Formula & Case & Functional & Remark & Result \\
\hline
HfO2 on Si(001) & model's 3 Hf atoms bonded to eight O in the amorphous HfO2 in a stack & PBEsol on HSE06 geometries & atoms' shifts narrowly missed their lab check; one small model of the interface; the frozen core made Hf's shifts 21% too large in test molecules & avg. initial-state Hf 4f CLS vs. mean BE in the a-HfO2 interior 0.09 eV; minimum initial-state Hf 4f core-level shift relative to the mean line inside the amorphous HfO2 0.00 eV; highest Hf 4f core-level BE shift excluding final-state effects, referenced to the mean line inside the amorphous HfO2 0.21 eV \\
amorphous HfO2 between TiN(001) electrodes & model's 8 Hf atoms bonded to five O and one N in the amorphous HfO2 in a stack & PBEsol on r2SCAN geometries & atoms' shifts narrowly missed their lab check; one small model of the interface; the stack has a lower, rebuilt form; the shift's zero is unsure by a few tenths of an eV; the frozen core made Hf's shifts 21% too large in test molecules & avg. initial-state Hf 4f BE shift vs. the mean BE in a-HfO2, 3–5.5 Å from the metal -0.49 eV; lowest Hf 4f binding energy shift in the initial-state approximation, relative to the average binding energy in amorphous HfO2 at 3–5.5 Å from the metal -0.74 eV; highest Hf 4f binding energy shift in the initial-state approximation, relative to the average binding energy in amorphous HfO2 at 3–5.5 Å from the metal -0.14 eV \\
W(001)/Hf0.5Zr0.5O2/W(001) heterostructure with Hf0.5Zr0.5O2 in the orthorhombic phase & model's 20 Hf atoms bonded to seven O in the orthorhombic Hf0.5Zr0.5O2 in a stack & PBEsol on r2SCAN geometries & atoms' shifts narrowly missed their lab check; one small model of the interface; the shift's zero is unsure by a few tenths of an eV; the frozen core made Hf's shifts 21% too large in test molecules & mean initial-state Hf 4f binding-energy shift (relative to the mean line 3 to 5.5 Å from the metal in the orthorhombic Hf0.5Zr0.5O2) -0.04 eV; lowest initial-state Hf 4f binding-energy shift (relative to the mean line 3 to 5.5 Å from the metal in the orthorhombic Hf0.5Zr0.5O2) -0.46 eV; highest initial-state Hf 4f binding-energy shift (relative to the mean line 3 to 5.5 Å from the metal in the orthorhombic Hf0.5Zr0.5O2) 0.29 eV \\